| Crystal | Space group | Case | Functional | Remark | Result |
|---|---|---|---|---|---|
| h-boron nitride | #194 | C-on-B substitution adjacent to an Al-on-B substitution, at the measured lattice, charge -1, atom: N with 1 C at 1.31 Å, 1 B at 1.46 Å and 1 Al at 1.87 Å, 1.3 Å from the defect | r2SCAN | - | Bader charge of N (ground state) -1.84 e; change in the Bader charge of N (from the perfect crystal) 0.38 e |
| amorphous InGaZnO₄ with a low mass density of 5.53 g cm⁻³ | - | O atom (bonded to 2 In and 1 Ga; 3.16 Å from the defect) at two interstitial H from a split H2 (charge 0; as one H on metal and a hydroxyl; the metals nearest to either H are Zn at 1.6 Å, Ga at 2.4 Å, Zn at 2.5 Å, Ga at 2.6 Å and Zn at 2.7 Å) | r2SCAN | such values missed their lab check; a learned potential made the glass | quadrupole coupling C_Q of ¹⁷O 5.36 MHz; field-gradient asymmetry η 0.54 |
| amorphous phase of In-Ga-Zn-O with 3:1:1 cation stoichiometry | - | O atom (bonded to 2 In and 2 Zn; 2.61 Å from the defect) at interstitial H (charge -1; as a hydroxyl; nearest metals Zn at 2.3 Å, In at 2.5 Å, Zn at 2.5 Å, In at 2.7 Å and In at 3.0 Å) | r2SCAN | not checked against measurements; a learned potential made the glass; metals trap two of the electrons, and in HSE06 such forms are almost never as stable as charge +1; without the cell's charged background, about 0.2 eV higher per unit of positive charge; with the core hole its sign may differ | initial-state O 1s binding-energy shift (relative to its element's mean in the defect-free film) -0.26 eV; initial-state O 1s binding-energy shift (relative to the same atom without the defect) -0.18 eV |
| ZrN | Fm-3m | randomly placed Mo atoms on Zr sites, 2.9 per 100 lattice sites, or 6% of the Zr sites | PBEsol | - | shortest distance from Mo to the nearest Mo 3.31 Å; shortest distance from Mo to the nearest Zr 3.02 Å; shortest distance from Mo to the nearest N 2.21 Å; shortest distance from Zr to the nearest Zr 3.11 Å; shortest distance from Zr to the nearest N 2.20 Å; shortest distance from N to the nearest N 3.06 Å |
| decomposition of surface-bound Ir(CH₂CHCH₂)₃ to surface-bound Ir(CH₂CHCH₂)₂(CH₂CCH₂) and H on Ir(211) already carrying 5.5 H adatoms per nm² | - | simulation cell of 1.82 nm² in the surface plane | rev-vdW-DF2 | this method missed its lab check on clean surfaces' barriers; any barrier to entering the layer is left out | energy of the transition state relative to the gas-phase reactant -2.94 eV |
| orthorhombic ZnMgO₂ | #26 | Cr-on-Mg substitution, ordered phase of the alloy | DD-RSH-CAM | this method missed its lab check on levels | emission width at 300 K (electron capture at charge +2) 0.93 eV |
| monoclinic Al₇ScN₈ | #8 | Re-on-Al substitution, chemically ordered alloy, 2a site, 4 N neighbors, mean bond length 1.91 Å | HSE06 | - | distance from the Re atom to its nearest neighbour, N (charge -2) 2.10 Å; displacement of the Re atom from the lattice site (charge -2) 0.36 Å; distance from the Re atom to its nearest neighbour, N (charge -3) 2.09 Å; displacement of the Re atom from the lattice site (charge -3) 0.44 Å |
| pristine (101̄0) surface of wurtzite ZnO | - | ordered monolayer of the amine C8H19N (R-NH2 → RNH2*, R = octyl), coverage 2.98 molecules nm⁻², 1 per surface cell | rev-vdW-DF2 | this kind of calculation missed its lab check; such tilts were far too large | tilt of the tails from the surface normal 60 degrees |
| amorphous Ga-Zn oxide (Ga:Zn = 1:1) | - | Zn atom (neighbours O at 1.93, 2.02 and 2.02 Å; nearest metal Zn at 2.65 Å; 1.85 Å from the defect) at an O vacancy holding one H (charge 0; as H on metal; the missing O was bonded to 1 Ga and 3 Zn; nearest metals Zn at 1.8 Å, Ga at 1.9 Å, Zn at 1.9 Å, Zn at 2.0 Å and Zn at 3.7 Å) | r2SCAN | not checked against measurements; a learned potential made the glass; it may ionize in a larger cell; the isotropic part lacks core polarization; this form is never the stable one in HSE06 | isotropic ⁶⁷Zn hyperfine coupling 366 MHz; principal ⁶⁷Zn hyperfine value (smallest in size) 355 MHz; principal ⁶⁷Zn hyperfine value (middle in size) 355 MHz; principal ⁶⁷Zn hyperfine value (largest in size) 389 MHz |
| CH₃CH* dissociating to CH₃C* + H* on Al/Cu-terminated η2-CuAl(001) (b < c < a) | - | - | harmonic transition-state theory on optB88-vdW//rev-vdW-DF2 | the same calculation in rev-vdW-DF2 missed its lab check on barriers | log10 of the forward rate constant in s⁻¹ (200 °C) -4.3; log10 of the forward rate constant in s⁻¹ (300 °C) -1.2; log10 of the forward rate constant in s⁻¹ (400 °C) 1.0; log10 of the backward rate constant in s⁻¹ (300 °C, per site at unit coverages) 2.2 |
| zincblende gallium(III) arsenide | #216 | O-on-As substitution adjacent to a Mg-on-Ga substitution, charge -2, Cs symmetry, local vibrational mode: the 2nd highest of 3, shared by the defect's O and Mg | HSE06 at r²SCAN's lattice | - | harmonic wavenumber (64-site cell, one k-point) 479 cm-1 |
| amorphous oxide of In and Zn in the atomic ratio 2:1 | - | Zn atom (bonded to 4 O; 2.98 Å from the defect) at interstitial H (charge +1; as a hydroxyl; nearest metals Zn at 2.4 Å, Zn at 2.5 Å, In at 2.6 Å, Zn at 2.6 Å and Zn at 3.0 Å) | r2SCAN | not checked against measurements; a learned potential made the glass; without the cell's charged background, about 0.2 eV higher per unit of positive charge; with the core hole its sign may differ | initial-state Zn 1s binding-energy shift (relative to its element's mean in the defect-free film) 0.46 eV; initial-state Zn 1s binding-energy shift (relative to the same atom without the defect) 0.16 eV |
| GaEt3 adsorbed on bare In0.5Ga0.5As(110) | - | associative (non-dissociative) adsorption at 0.69 nm⁻² | HSE06-D3//r²SCAN+rVV10 | the same calculation in r2SCAN+rVV10 missed its lab check; the alloy is an ordered stand-in | adsorption energy (negative if bound) -1.56 eV |
| an O vacancy holding one H in amorphous In-Ga-Sn oxide (In:Ga:Sn = 1:1:1) | - | Fermi level at the conduction band minimum, against ½O2 and ½H2 | HISS | a learned potential made the glass; not checked against measurements; some of its traps are shallow in r2SCAN, and may ionise in a larger cell; at some sites another trap is over 1 eV lower | standard deviation over sites of the formation energy (charge -1) 0.66 eV |
| bare Mo(110) slab | - | N atom (bonded to 2 C and Zr, and to Mo of the surface; one of 3 alike) of intact adsorbed Zr(NEtMe)4, coverage = 0.65/nm2 | r²SCAN+rVV10 | - | bond length N-C 1.47 Å; bond length N-Zr 2.19 Å; bond length N-Mo (to the surface) 2.32 Å; height above the adsorbate-free surface's top heavy atom 2.5 Å |
| hydroxylated HfO₂(1̄11) of the monoclinic phase, with 2.3 terminal and 2.3 bridging OH groups per nm² | - | reaction O-H* + Si2H6 → O-SiH3* + SiH4 (first ligand exchange), periodic cell with a 1.31 nm² cross section | r²SCAN+rVV10 | - | calculated gap of the thin slab with its surface states (before the step) 4.84 eV; calculated gap of the thin slab with its surface states (after the step, with any gaseous product gone) 4.81 eV |